Simulation summary

Within r²SCAN, Na3PO3Se in R3c is found to have a splitting of the top two valence bands of 0.00 eV.
Within r2SCAN+rVV10, C16H10S2 in P-1 is found to have a splitting of the top two valence bands of 0.01 eV.
Within r²SCAN, LuAlO3 perovskite is found to have a splitting of the top two valence bands of 0.00 eV.
BaTbIO6 in P312 was studied in r²SCAN, where its splitting of the top two valence bands equals 0.12 eV.
Within r2SCAN+rVV10, Tl3AgI5 in P-62c is found to have a splitting of the top two valence bands of 0.00 eV.
Within r2SCAN+rVV10, Rb4La3SbS8 in R-3m is found to have a splitting of the top two valence bands of 0.67 eV.
ordered Ba0.75Sr0.25Si2O2N2 in P1 was studied in r²SCAN, where its splitting of the top two valence bands equals 0.14 eV.
Yb(BH4)2 in P42/m was studied in r²SCAN, where its splitting of the top two valence bands equals 0.00 eV.
Within r2SCAN+rVV10, ordered Hg0.5Zn0.5Te in Pmc21 is found to have a splitting of the top two valence bands of 0.02 eV.
Within r2SCAN+rVV10, NaTlPb2Br6 in R3 is found to have a splitting of the top two valence bands of 0.37 eV.
Cs2CdZn2S4 in C2/m was studied in r2SCAN+rVV10, where its splitting of the top two valence bands equals 0.50 eV.
Ag2Pb2US6 in C2/m was studied in r2SCAN+rVV10, where its splitting of the top two valence bands equals 0.14 eV.
K3GaF6 in P21/c was studied in r²SCAN, where its splitting of the top two valence bands equals 0.00 eV.
CdAsP in I212121 was studied in r²SCAN, where its splitting of the top two valence bands equals 0.53 eV.
Within r²SCAN, GaVO4 in Pnc2 is found to have a splitting of the top two valence bands of 0.02 eV.
Within r²SCAN, scheelite-type AgReO4 is found to have a splitting of the top two valence bands of 0.00 eV.
K2HfCl6 in P21/c was studied in r2SCAN+rVV10, where its splitting of the top two valence bands equals 0.00 eV.
K4TlI5 in I4/m was studied in r2SCAN+rVV10, where its splitting of the top two valence bands equals 0.75 eV.
Tl3PmAc2S6 in C2/m was studied in r2SCAN+rVV10, where its splitting of the top two valence bands equals 0.98 eV.
Within r²SCAN, SrAl2O(BO3)2 in R32 is found to have a splitting of the top two valence bands of 0.00 eV.
NaMgRhF6 in P-31c was studied in r²SCAN, where its splitting of the top two valence bands equals 0.00 eV.
SrPd2S3 in P41212 was studied in r²SCAN, where its splitting of the top two valence bands equals 0.02 eV.
Within r²SCAN, NaPb in I41/acd is found to have a splitting of the top two valence bands of 0.00 eV.
La6OsCl10 in P-1 was studied in r2SCAN+rVV10, where its splitting of the top two valence bands equals 0.17 eV.
Within r2SCAN+rVV10, BaAg2SnTeSe3 in P1 is found to have a splitting of the top two valence bands of 1.57 eV.
RbKNaBi in P63mc was studied in r2SCAN+rVV10, where its splitting of the top two valence bands equals 0.00 eV.
Within r²SCAN, Ba5Si2N6 in C2/c is found to have a splitting of the top two valence bands of 0.00 eV.
Within r2SCAN+rVV10, Rb2CaZnAs2 in Ibam is found to have a splitting of the top two valence bands of 0.17 eV.
C8H11N5 in P-1 was studied in r2SCAN+rVV10, where its splitting of the top two valence bands equals 0.01 eV.
Li2B4O7 in I41cd was studied in r²SCAN, where its splitting of the top two valence bands equals 0.00 eV.
Within r²SCAN, moëloite (Pb6Sb6S17) is found to have a splitting of the top two valence bands of 0.00 eV.
Within r2SCAN+rVV10, Sr5As2OSe in Cmc21 is found to have a splitting of the top two valence bands of 0.09 eV.